## interstitial C near the interface between nitrided SiO2 and the polar faces of 4H-SiC, 1.8 Å into the amorphous SiO2 from interface 1, the Si face, (0001), of 4H-SiC against nitrided SiO2, bonded to 1 C + 1 H at charge +2, bonded to 1 C + 2 Si at charge -2
r²SCAN results
remark: one site in one model; its rebonding leaves an atom further out short of a bond; the defect moves or rebonds away from this site; not converged with the cell's size; the same calculation in HSE06 missed its lab check
thermodynamic transition level ε(+2/0) relative to the 4H-SiC valence band maximum: 0.15 eV